When Mg4AuTl in I422 is calculated with DFT-r2SCAN (remark: without LO-TO splitting), the highest Γ-point phonon frequency is 254 cm-1.